francium iridium oxide Fr4IrO4 in C2/m, no. 12 by HISS (remark: not the ground state) => calculated maximum gap around the Fermi energy 2.641 eV, calculated HOMO-LUMO energy gap ΔEHL 2.641 eV, highest spin moment of any atom 1.514 μ_B
anatase TiO2 in I41/amd, Pd substituting for Ti, 25% Pd by HSE06 hybrid DFT => calculated maximum gap around the Fermi energy 2.746 eV, calculated HOMO-LUMO energy gap ΔEHL 2.746 eV [experiment: undoped TiO2 (anatase, I41/amd): band gap 3.2 eV]
hexagonal YGaO3 in P63cm, no. 185 by HLE17 => calculated maximum gap around the Fermi energy 3.901 eV, calculated HOMO-LUMO energy gap ΔEHL 3.901 eV
ilmenite cadmium metastannate by r²SCAN+D3(BJ) => calculated maximum gap around the Fermi energy 1.852 eV, calculated HOMO-LUMO energy gap ΔEHL 1.852 eV [experiment: band gap 3.07 eV (ilmenite)]
Pt3S2Se4, 2D sheet by HSEsol => calculated maximum gap around the Fermi energy 2.007 eV, calculated HOMO-LUMO energy gap ΔEHL 2.007 eV
antifluorite Mg2Ge in Fm-3m, Ca substituting for Mg, 1 in 16 by HSE06 hybrid DFT => calculated maximum gap around the Fermi energy 0.654 eV, calculated HOMO-LUMO energy gap ΔEHL 0.654 eV [experiment: undoped Mg2Ge (antifluorite, Fm-3m): band gap 0.54 eV (298 K)]
ordered Cd0.875Zn0.125Se0.625Te0.375 in P3m1, no. 156 by r²SCAN+rVV10 => calculated maximum gap around the Fermi energy 0.498 eV, calculated HOMO-LUMO energy gap ΔEHL 0.498 eV
ZnC4H2O4 in C2/c, no. 15, substitutional P impurity at the C site (P(C)) (next to 1 H), 6.25% P by DFT (PBEsol) => calculated maximum gap around the Fermi energy 1.487 eV, calculated HOMO-LUMO energy gap ΔEHL 0.783 eV
SnSiO3 in R-3, neutral O vacancy, 30-atom cell by DD-RSH-CAM => calculated maximum gap around the Fermi energy 2.674 eV, calculated HOMO-LUMO energy gap ΔEHL 2.674 eV
α-cristobalite silica in P41212, no. 92, substitutional C impurity at the O site (C(O)), 12.5% C by DFT-LDA (remark: doubtful) => calculated maximum gap around the Fermi energy 2.869 eV [experiment: undoped SiO2 (phase not stated): band gap 9.0 eV (300 K)]
ordered AlP0.5As0.25Sb0.25 in Amm2, no. 38, neutral missing Al atom (V(Al)) (next to 2 P and 2 Sb), 32-atom cell by HSE06 hybrid DFT => calculated maximum gap around the Fermi energy 0.311 eV, calculated HOMO-LUMO energy gap ΔEHL 0.000 eV
KHBr2 in P63/mmc, no. 194, neutral missing H atom (V(H)), 32-atom cell by HISS => calculated maximum gap around the Fermi energy 2.976 eV, calculated HOMO-LUMO energy gap ΔEHL 2.601 eV, net spin magnetization integrated over the cell 1 μ_B, highest spin moment of any atom 0.425 μ_B